DFT results

WN2 in Fd-3m (+4.5% uniaxial strain along [001]) was studied in GW (G₀W₀@PBE), where its theoretical energy gap equals 0.74 eV.
Within rVV10, B2 LiHg (under uniaxial strain of +0.75% in the [110] direction) is found to have a theoretical energy gap of 0.00 eV.